NbCaSr2O6 (P21/c, monoclinic) by r2SCAN → shear modulus 54.8 GPa, Young's modulus 142 GPa, Poisson ratio 0.29, density 4.68 g/cm³, hydrostatic bulk modulus 115 GPa, universal anisotropy index 0.17